Computed values

ordered Ge0.25Si0.75O2 [Pmmm], (001) plane strained biaxially by +2.4%, remaining dimensions unchanged; PET-OMAD-S+D3(BJ) (machine-learned potential); energy relative to the unstrained structure 22.43 meV atom⁻¹; average in-plane stress (tensile positive) 17.58 GPa
TiO2 [P3_221], ε_biax = +1.6% in the (0001) plane; GFN1-xTB (tight binding); energy relative to the unstrained structure 1.609 meV atom⁻¹; average in-plane stress (tensile positive) 0.948 GPa